First-principles data

Calculations on Ir$_2$Ni$_3$Cu$_3$Al$_8$ (P4mm) with HSE06 yield a mean density of states in a window of roughly ±0.4 eV centred on E$_F$ of 0.252 states/eV per atom.

Calculations on In on the Sn site in MgSnSb$_2$ (I$\bar{4}$2d) (substituted fraction x = 1/10) with HSE06 (remark: doubtful: the k-mesh, or the interpolation on it, may be too coarse) yield a calculated maximum gap around the Fermi energy of 0.975 eV.

With r²SCAN, we obtain for Cu on the Pt site in Pt$_2$Al (Fm$\bar{3}$m) (substituted fraction x = 1/16) a mean density of states in a window of roughly ±0.4 eV centred on E$_F$ of 0.248 states/eV per atom.

Calculations on CaMnIrO4 (P2/m) with r²SCAN yield an average nearest-neighbor distance around Ca (CN = 6) of 2.370 angstrom and an average nearest-neighbor distance around Mn (CN = 6) of 2.063 angstrom.

Calculations on Ba2MgGa7 (P-4m2) with PBEsol yield a c$_{33}$ of 82.14 GPa, a c$_{44}$ of 45.98 GPa and an isotropic Poisson ratio (VRH) of 0.228.

With r²SCAN, we obtain for Ti$_2$PdN (11$\bar{2}$0) (R$\bar{3}$m) (film 8.8 angstroms in thickness) a mean density of states in a window of roughly ±0.2 eV centred on E$_F$ of 0.580 states/eV per atom.

Calculations on neutral Ga on the Y site (next to 3 Ga and 4 Pt) in Y$_4$PtGa$_3$ (P1) (calculated in a cell of 32 atoms) with PBEsol yield a mean density of states in a window of roughly ±0.4 eV centred on E$_F$ of 0.770 states/eV per atom.

With PBEsol, we obtain for TiV$_2$N (100) (P4/nmm) (film 9.0 angstroms in thickness) a specific surface energy of 3.0 J/m^2.

With r2SCAN+rVV10, we obtain for InAl$_2$As$_3$ (Pmn2$_1$) an orientationally averaged effective hole mass (harmonic average) of 0.357 m0.

Calculations on a neutral B interstitial in Y$_2$Ir$_4$GeSi$_3$ (P$\bar{4}$m2) (calculated in a cell of 30 atoms) with PBEsol yield a mean density of states in a window of roughly ±0.4 eV centred on E$_F$ of 0.402 states/eV per atom.

With MS-PBEl, we obtain for PdZrAs$_2$ (100) (P4/nmm) (film 13.5 angstroms in thickness) (remark: doubtful: it includes the strain energy of another functional's geometry) a specific surface energy of 1.2 J/m^2.

Calculations on I on the Te site in cubic HgTe (F$\bar{4}$3m) (25% I substitution) with r²SCAN yield a calculated energy of the lowest unoccupied state relative to the highest occupied state of 0.000 eV.

With LDA, we obtain for Al on the Ga site in ZnGa$_2$Se$_4$ (P$\bar{4}$2m) (substituted fraction x = 1/8) a calculated maximum gap around the Fermi energy of 1.131 eV and a calculated energy of the lowest unoccupied state relative to the highest occupied state of 1.131 eV. When undoped ZnGa2Se4 (phase not stated) is measured, the band gap is 2.2 eV (298 K, approximate; structure uncertain).

With r²SCAN, we obtain for neutral Zr on the Hf site in Hf$_2$ZrTiSi$_8$ (C222) (calculated in a cell of 24 atoms) a mean density of states in a window of roughly ±0.4 eV centred on E$_F$ of 0.321 states/eV per atom.

With HISS, we obtain for Ca$_2$CdO$_3$ (001) (Immm) (film 10.0 angstroms in thickness) an EA of 1.3 eV.

With PBEsol, we obtain for a neutral missing Ni atom in MgNiSi (I4/mmm) (calculated in a cell of 30 atoms) a mean density of states in a window of roughly ±0.4 eV centred on E$_F$ of 0.452 states/eV per atom.

With HSE06+BSE, we obtain for cubic BaF$_2$ a RI at 589 nm (incl. excitons) of 1.601. When BaF2 (Fm-3m) is measured, the refractive index is 1.49 (at 325 nm).

With PET-MAD-S 1.6 (machine-learned potential), we obtain for K$_4$LiAg$_3$Se$_4$ (I$\bar{4}$2m) a bulk modulus K of 28 GPa.

With r²SCAN, we obtain for the (10-10) surface of Au3CuIn2Sn6 (P-3m1) (11.4 Å film) a specific surface energy of 0.5 J/m^2.

With PBEsol, we obtain for the (10-10) surface of Y6FeSn2 (P-62m) (20.9 Å film) a specific surface energy of 1.2 J/m^2.

With MACE-MPA-0 (machine-learned potential), we obtain for Sc$_2$ZrIn (I4/mmm) a lowest zone-centre optic mode frequency (negative when imaginary) of 102.8 cm^-1.

Calculations on Mg on the Zn site (next to 8 Ca) in Ca$_6$AuZn$_5$ (C2/m) (substituted fraction x = 1/15) with SG4 (remark: doubtful: it includes the strain energy of another functional's geometry) yield a substitutional energy of 0.3 eV.

With HSE06, we obtain for the (010) surface of BeZnS2 (Cm) (3.6 Å film) an E$_{vac}$ − E$_{VBM}$ of 7.1 eV.

With HISS, we obtain for a neutral O vacancy in BaOsBiO6 (P312) (27-atom cell) a total magnetization of the cell of 5 μB and a largest on-site spin moment of 1.620 μB.

With LDA, we obtain for a (001)-oriented slab of Sc$_2$Zr$_2$N$_3$ (thickness ≈ 11 Å, indices referred to the ordered cell) an electron work function of 3.6 eV.

With PBEsol, we obtain for Cl substituting for Se (6-fold site) in Nb6SnSe8 (P-3) (1 in 16) (remark: doubtful: the average over energy may be far from the value at the Fermi level itself, and can even change the other way) a mean density of states in a window of roughly ±0.4 eV centred on E$_F$ of 0.367 states/eV per atom.

With rMS-RPBEl, we obtain for a (010)-oriented slab of Au$_6$Ag$_5$Sn (~9 Å thick ({11-20} of the parent hexagonal lattice)) a mean density of states in a window of roughly ±0.2 eV centred on E$_F$ of 0.316 states/eV per atom.

Calculations on a (110) slab of ceria (CeO$_2$) (Fm$\bar{3}$m) (film 9.5 angstroms in thickness) with HISS (remark: doubtful: it includes the strain energy of another functional's geometry) yield a specific surface energy of 1.3 J/m^2. As measured, CeO2 (Fm-3m) has a mean surface energy of 1.16 J/m² (surface enthalpy, anhydrous surface, averaged over facets, calorimetry on nanoparticles).

With LDA, we obtain for a neutral missing P atom in UPS (P4/nmm) (calculated in a cell of 24 atoms) (remark: doubtful) a total magnetization of the cell of 15.77 μB.

With r2SCAN-L, we obtain for CrRh$_3$ (P6$_3$/mmc) a mean density of states in a window of roughly ±0.2 eV centred on E$_F$ of 1.178 states/eV per atom, a spin polarization P close to the Fermi level of 24.44 % and a largest on-site spin moment of 2.311 μB.

Calculations on YScGe4 (P2/c) with r²SCAN yield an average nearest-neighbor distance around Y (CN = 12) of 3.169 angstrom and an average nearest-neighbor distance around Sc (CN = 12) of 3.167 angstrom.

Calculations on BaPdP (110) (I4$_1$md) (film 12.4 angstroms in thickness) with PBEsol yield an electron work function of 3.2 eV.